Calculated properties

rhombohedral KNaTaNbO₆ [#148] by DFT-r2SCAN -> net spin moment 0.0 μB/atom
AuInBi [F-43m] by DFT-r2SCAN -> atomic volume 27 Å3/atom